Simulation summary

formula  space group  system  theory  remark  result  measured
AuPb2 contact to β-Ga2O3(100)  -  -  DFT-r2SCAN  -  interfacial energy 1.04 J/m²  -
FeCoY2O6  C2/m, #12  -  r²SCAN+U  -  C44 74.3 GPa; C55 102 GPa; C66 34.0 GPa; C15 -21.0 GPa; C25 -28.5 GPa; C35 -34.3 GPa  -
ZnCuLa2O6  R-3, #148  -  DFT-r2SCAN  -  C13 116 GPa; C14 -1.3 GPa  -
Sr3Ir  Cmcm  193Ir Mössbauer spectrum  r²SCAN+rVV10  -  ΔEQ(Ir) -0.84 mm/s; main component Vzz of the EFG tensor at Ir -5.17 ×10²¹ V/m²; EFG asymmetry parameter η at the Ir site 0.58  -
Sn4AgPd3Ca2  P-4m2, #115  -  DFT-r2SCAN  -  shear modulus μ 12.0 GPa; E-modulus 34.2 GPa; universal elastic anisotropy index 2.6  -
hexagonal close-packed yttrium  -  -  vdW-DF3-opt2  -  single-crystal elastic constant C66 25.7 GPa  C66 = 24.7 GPa (hcp, 300 K)
MnLaSi2  Pnma, #62  -  r²SCAN + spin-orbit coupling  -  magnetic anisotropy energy density 0.11 MJ/m³; MAE 0.053 meV per magnetic atom  -
Rb2K2OI2  I4/mmm  Ba on K's site, in the growth that favours it most  r²SCAN+rVV10 with HSE06 band edges  further charges may be stable  defect formation energy of the +1 charge state for EF at the valence band edge -0.85 eV; defect formation energy of the 0 charge state for EF at the valence band edge 1.45 eV  -
BiPd8Fe2  C2/m, #12  -  r²SCAN + spin-orbit coupling  -  magnetic anisotropy energy density 0.40 MJ/m³; MAE 0.21 meV per magnetic atom; μ₀H_K 1.8 T; dimensionless magnetic hardness (κ) 1.24; upper bound on (BH)_max 65 kJ/m³  -
ZrVFe  Imma  -  r²SCAN + spin-orbit coupling  -  V orbital moment for magnetization along the a axis -0.029 Bohr magnetons; Fe orbital moment for magnetization along the a axis 0.043 Bohr magnetons; orbital moment per Zr atom (M ∥ c) -0.005 Bohr magnetons; orbital moment per Fe atom (M ∥ c) 0.044 Bohr magnetons  -
Cu2Pt2Ni  C2/m, #12  -  r²SCAN + spin-orbit coupling  -  m_orb(Ni) for M ∥ [1 0 0.82] 0.023 Bohr magnetons; m_orb(Pt) for M ∥ [1 0 0.82] 0.055 Bohr magnetons; orbital moment μL of Ni for b-axis magnetisation 0.019 Bohr magnetons; orbital moment μL of Pt for b-axis magnetisation 0.052 Bohr magnetons  -
ZrHf7O16  P-1, #2  substitutional Nb on the Hf site, 2i site at (0.33, 0.09, 0.97)  r²SCAN with HSE06 band edges  -  classical hole capture barrier from the configuration coordinate diagram (initial charge 0) 2.81 eV  -
CrMgB4  Immm, #71  -  r²SCAN + spin-orbit coupling  -  orbital magnetic moment of chromium with spins along [4 −3 0] -0.017 Bohr magnetons; m_orb(Cr) for M ∥ [1 0.44 0] -0.017 Bohr magnetons  -
Sr2AuIn6  P-3m1  -  DFT-r2SCAN  -  main component Vzz of the EFG tensor at Au -3.61 ×10²¹ V/m²; EFG asymmetry parameter η at the Au site 0.00  -
Pb(001)/rutile-structured TiO2(110)  -  -  r²SCAN+rVV10  this method failed a lab check: a work of adhesion's change between two substrates  interface separation energy 0.53 J/m²; Wad (capped at 2γ_metal) 0.53 J/m²; equilibrium wetting angle θeq 83 °  -
Ge3As2Se6  R-3m, #166  -  r²SCAN + spin-orbit coupling  The undoped crystal's own electrons and holes change the coefficient by 10 μV/K or more up to 10¹⁹ per cm³ at 600 K and up to 10²⁰ at 900 K, and the second set's often at heavier doping and lower temperature too. Those values hang on the gap, and on giving electrons and holes the same relaxation time. r2SCAN usually makes a gap too narrow. HSE06 gives these bands a gap of 0.54 eV  Seebeck coefficient Sa of the undoped material at 600 K -4 μV/K; Seebeck coefficient along c at zero doping and T = 300 K -66 μV/K; Seebeck coefficient along c at zero doping and T = 600 K 298 μV/K; Seebeck coefficient along c at zero doping and T = 900 K 246 μV/K  -
GaZnCuSe3  Cm, #8  Cu monovacancy  DD-RSH-CAM  -  acceptor ionization energy (0/1−) 0.47 eV; E_CBM - E(0/1−) 1.26 eV  -
CrIn3Mg2S8  R-3m, #166  -  r²SCAN + spin-orbit coupling  -  Cr orbital moment for magnetization along the a axis -0.018 Bohr magnetons  -
Li4Al3Si3O12Cl  P-43n  -  DFT-r2SCAN  signs depend on the cell's orientation  linear electrooptic coefficient r41 (ionic term) 0.04 pm/V  -
Mn5Si  P4/mmm, #123  -  r²SCAN + spin-orbit coupling  -  magnetic anisotropy energy density -0.45 MJ/m³; MAE -0.044 meV per magnetic atom  -
Nb8AuSe20  C2/m, #12  197Au Mössbauer spectrum  r²SCAN+rVV10  -  ΔEQ(Au) 2.64 mm/s; main component Vzz of the EFG tensor at Au 24.5 ×10²¹ V/m²; EFG asymmetry parameter η at the Au site 0.30  -
W2ZnCuO8  P1, #1  -  DFT-r2SCAN  -  rms vibrational amplitude of copper along a single axis at T = 0 K 0.041 angstrom; rms vibrational amplitude of zinc along a single axis at T = 0 K 0.043 angstrom; rms vibrational amplitude of tungsten along a single axis at T = 0 K 0.027 angstrom; rms vibrational amplitude of oxygen along a single axis at T = 0 K 0.054 angstrom  -
ZnNiFe  I4mm, #107  -  r²SCAN + spin-orbit coupling  -  orbital moment per Fe atom (M ∥ c) 0.060 Bohr magnetons; Fe orbital moment for magnetization along the a axis 0.054 Bohr magnetons; Ni orbital moment for magnetization along the a axis 0.029 Bohr magnetons  -
RhSr4Ge  C2/c, #15  -  DFT-r2SCAN  -  V/N 34.0 Å^3/atom  -